DFT results

compound & system & functional & defect formation energy at mid-gap under the most favorable growth conditions [eV] \\
\hline
sinoite (disilicon dinitride oxide) & $\mathrm{H_{i}}$ defect & the study of a defect (r²SCAN, against HSE06's band edges) & 2.19 \\